1. ML PdS₂/Cu (111): r²SCAN+rVV10 with HSE06 band edges (remark: the sheet didn't stay whole; this method failed a lab check: a barrier's change between two contacts, against spectra) φBn 0.652 eV, φBp 1.58 eV
2. ZrO₂ (100) [P4₂/nmc] with a CaPtO₃ (110) [Cmcm] overlayer: r²SCAN+rVV10 with HSE06 band edges Ev(CaPtO₃) - Ev(ZrO₂) 1.55 eV, Ec(CaPtO₃) - Ec(ZrO₂) -1.04 eV